Calculated properties

When Ti<sub>6</sub>CO<sub>2</sub> [No. 162] is calculated with r²SCAN, the K<sub>0</sub> is 196 GPa.
When MgGaVO₄ [P4₁22] is calculated with r2SCAN+U, the average volume per atom is 10.3 Å³/atom.
We ran r²SCAN on TaNb<sub>6</sub>Sb [No. 200] and found that its Re(ε) at 633 nm is -4.2 and its dielectric loss factor ε″ at 633 nm wavelength is 28.
We ran r2SCAN shifted to the HSE06 gap+SOC on Cs<sub>3</sub>Tl<sub>3</sub>PbBr<sub>8</sub> [No. 166] and found that its refractive index in the long-wavelength limit is 1.89, its ε<sub>inf</sub> is 3.56, its refractive index at 589 nm is 1.96, its static electronic birefringence is 0.017, its 589 nm birefringence is 0.023 and its Abbe number is 16.
When NiPdCu<sub>2</sub> [No. 59] is calculated with r²SCAN, the main component V<sub>zz</sub> of the EFG tensor at Ni is 5.55 ×10²¹ V/m², the electric field gradient asymmetry η at the nickel nucleus is 0.65, the absolute value of the nuclear quadrupole coupling constant of nickel is 21.7 MHz, the highest nuclear quadrupole resonance frequency of nickel is 11.6 MHz, the main component V<sub>zz</sub> of the EFG tensor at Pd is 2.79 ×10²¹ V/m² and the electric field gradient asymmetry η at the palladium nucleus is 0.50.
When Mg4Pt2Ag3 [C2/m] is calculated with r²SCAN, the K<sub>0</sub> is 95 GPa.
When AgScI<sub>4</sub> [No. 10] is calculated with r2SCAN+rVV10, the nearest-neighbour Sc–I distance is 2.87 Å and the nearest-neighbour Ag–I distance is 2.98 Å.
When MgFeRhO<sub>4</sub> [No. 91] is calculated with r2SCAN+U, the nearest-neighbour Mg–O distance is 1.98 Å, the nearest-neighbour Fe–O distance is 2.03 Å and the nearest-neighbour Rh–O distance is 2.05 Å.